First-principles data

Q: What does r2SCAN+SOC give for the (101) surface plane of Zr4PdAg (P4/mmm, No. 123) (thickness t = 12.6 Å)?
A: The work function is 3.25 eV.

Q: What does HISS give for the (001) surface plane of CaLaSe2 (I4_1/amd, No. 141) (thickness t = 11.9 Å)?
A: The theoretical band gap is 0.00 eV.

Q: What does r2SCAN give for the (001) surface plane of SmOF (Pnma, No. 62) (thickness t = 6.8 Å) (remark: doubtful: the cell isn't fully relaxed)?
A: The ionization energy is 5.42 eV.

Task: estimate the BLYP result for the (100) surface plane of TaRh2Zn (I4/mmm, No. 139) (thickness t = 6.1 Å).
Answer: work function 4.23 eV

Q: What does LDA give for Fe3In2Si3 (P-1) (remark: doubtful: it includes the strain energy of another functional's geometry)?
A: The formation energy is -0.26 eV/atom.

Task: estimate the SG4 result for Mo3C2Si (P6_3/mmc, No. 194).
Answer: density of states within about 0.4 eV of the Fermi level 0.678 states/eV per atom

Q: What does r2SCAN+D3(BJ) give for a 2D form of Sc2BiSbTe6 (Pm, No. 6) (1 layer thick)?
A: The cleavage energy is 0.40 J/m2.

Q: What does r2SCAN give for the (001) surface plane of Ba2Pb (Pnma, No. 62) (thickness t = 21.2 Å)?
A: The surface energy is 0.73 J/m2.

Task: estimate the r2SCAN+SOC result for a neutral Ga self-interstitial (Ga_i) in ScCu3Ga2 (P6_3/mmc, No. 194) (36-atom supercell, elemental reference states) (remark: doubtful: it includes the strain energy of another functional's geometry).
Answer: formation energy 1.14 eV

Q: What does HSE06 give for a C-on-O substitution (CO) (site 2 of 3) in Fe3O4 (Cmcm, No. 63) (substitution level 1/24)?
A: The density of states within about 0.4 eV of the Fermi level is 0.001 states/eV per atom, the net spin moment of the cell is 6 μB and the largest spin moment on one atom is 4.127 μB.

Q: What does r2SCAN give for the (010) surface plane of Cs2Cd2OSe2 (C2/m, No. 12) (thickness t = 10.8 Å)?
A: The surface energy is 0.40 J/m2.

Q: What does r2SCAN give for the (001) surface plane of ZrIr4Sn6 (I-42m, No. 121) (thickness t = 9.6 Å)?
A: The work function is 4.69 eV.

Q: What does MS-PBEl give for BaLaZn2Si2 (P-3m1, No. 164) (remark: doubtful: it includes the strain energy of another functional's geometry)?
A: The formation energy is -0.48 eV/atom.

Task: estimate the PBEsol+DMFT result for the (100) surface plane of Mn2FeNi (I-4m2, No. 119) (thickness t = 5.2 Å).
Answer: theoretical band gap 0.00 eV

Q: What does r2SCAN give for Sr2CoNbO6 (Fm-3m)?
A: The lattice constant a is 7.769 Å.

Q: What does r2SCAN+rVV10 give for the (100) surface of FeCo5Ni2 (I4/mmm) (3.5 Å film)?
A: The net magnetic moment is 1.83 μB/atom.

Q: What does HSE06 give for Ni3Ti-type ZrPd3?
A: The density of states within about 0.4 eV of the Fermi level is 0.150 states/eV per atom.

Q: What does PBEsol give for a Ni-on-Co substitution (NiCo) (next to 6 Co, 1 Ga and 6 Ge) in Co4GaGe3 (R3, No. 146) (substitution level 1/16)?
A: The density of states within about 0.4 eV of the Fermi level is 0.692 states/eV per atom, the spin polarisation near the Fermi level is -18.26 %, the net spin moment of the cell is 2.818 μB and the largest spin moment on one atom is 0.249 μB.

Q: What does r2SCAN give for neutral Ag on the Mg site (AgMg) (next to 7 Ag, 6 Mg and 1 Sn) in Mg4Ag3Sn (R-3m, No. 166) (32-atom supercell)?
A: The mean outward shift of the defect site's first shell of neighbours is 0.003 Å and the largest shift of a host atom is 0.263 Å.

Q: What does PBEsol give for Ca6VS7O (I4mm, No. 107)?
A: The hole mass (harmonic mean over directions) is 2.360 m_e, the largest spin moment on one atom is 0.736 μB and the energy of mixing from Ca6VO8 and Ca6VS8 in the Fm-3m structure is 13.97 meV/atom.

Q: What does HSE06 give for a Ta-on-Hf substitution (TaHf) in Ba4HfO6 (R-3c, No. 167) (substitution level 1/4)?
A: The theoretical widest gap near the Fermi level is 3.803 eV, the theoretical gap between filled and empty levels is 0.435 eV, the net spin moment of the cell is 1 μB and the largest spin moment on one atom is 0.266 μB.

Q: What does AM05 give for a Rb-on-Ba substitution (RbBa) in BaMgSiS4 (P2_1/m, No. 11) (substitution level 1/4) (remark: doubtful)?
A: The substitution energy is 2.68 eV.

Q: What does r2SCAN give for Cu substituting for Al in Fe3Ni4Al (C2/m) (1 in 4)?
A: The lattice constant a is 5.126 Å, the lattice constant b is 5.129 Å, the lattice constant c is 7.350 Å, the mean distance from the doped site to its 12 nearest neighbours is 2.498 Å and the change in volume per atom is -0.611 %.

Q: What does MACE-MPA-0+D3(BJ) (machine-learned potential) give for the (110) surface plane of Hf2Pt2AlSb (I-42d, No. 122) (thickness t = 8.8 Å)?
A: The surface energy is 2.02 J/m2.